First-principles data

Q: What does PET-OMAD, quasi-harmonic to first order (on a structure that the potential relaxed and DFT didn't) give for AlMoSi in #153?
A: The orientationally averaged coefficient of linear thermal expansion α at 300 K from a machine-learned interatomic potential is 8.1 ×10⁻⁶ K⁻¹, the mean linear thermal expansion coefficient from 300 to 1000 K predicted by a machine-learning potential is 9.0 ×10⁻⁶ K⁻¹, the Grüneisen parameter γ at 300 K (MLIP) is 1.63, the α_a(300 K) from a machine-learned interatomic potential is 9.0 ×10⁻⁶ K⁻¹, the b-axis CTE at 300 K (ML potential) is 9.0 ×10⁻⁶ K⁻¹ and the coefficient of linear thermal expansion parallel to c at 300 K (machine learning force field) is 6.4 ×10⁻⁶ K⁻¹.
In experiments on AlMoSi (TaSi2 type, P6222), the linear thermal expansion coefficient is 8.9 10⁻⁶/K (along a, mean up to 800 C, X-ray lattice parameters) and the linear thermal expansion coefficient is 10.8 10⁻⁶/K (along c, mean up to 800 C, X-ray lattice parameters).

Q: What does r2SCAN give for Ge2Sb2Se3S2 in #164?
A: The optical dielectric constant is 24.58.

Q: What does r2SCAN give for ZnLi2GeTe4 in #82?
A: The atomic volume is 30 Å3/atom.

Task: estimate the r2SCAN result for Mg4Sb2O9 in P-3c1.
Answer: magnetic moment per atom 0.0 Bohr magnetons per atom

Task: estimate the a calculation of effective masses (r2SCAN on HSE06's structure, without spin-orbit coupling) result for NaLuS2 in R-3m.
Answer: m_h* along the lightest direction 0.60 m_0, highest hole effective mass in any crystal direction 4.83 m_0, splitting between the top two valence bands at the VBM 0.00 eV, minimum interband spacing to the next-higher band over near-edge electron states 2.69 eV, smallest energy separation to the next band among states near the valence band maximum 0.00 eV and average effective mass of the heavier carrier (r2SCAN) 0.85 m_0

Q: What does r2SCAN give for RaWO4 in I41/a?
A: The density ρ is 7.29 g/cm3, the energy above the lowest-energy combination of other phases is -83 meV per atom and the crystal binding energy relative to isolated atoms is 6.29 eV/atom.

Task: estimate the a learned potential, harmonic, on a structure that the potential relaxed and DFT didn't result for CdBaLi7 in #123 (element: Ba).
Answer: MLIP-predicted lowest ω_opt(Γ) (< 0 if imaginary) 35 1/cm, ω_max(Γ) (MLIP, no LO-TO splitting) 342 1/cm, minimum phonon frequency over cell-doubling q-points with a machine-learned interatomic potential (negative values denote imaginary frequencies) -34 1/cm, wavenumber of the largest imaginary mode from a machine-learned force field (written as negative, 0 if absent) -34 1/cm and maximum phonon frequency (machine-learning potential) 347 1/cm

Task: estimate the r2SCAN result for BeP2O6 in P43212.
Answer: density ρ 2.63 g/cm3, energy above the lowest-energy combination of other phases 19 meV per atom and crystal binding energy relative to isolated atoms 5.55 eV/atom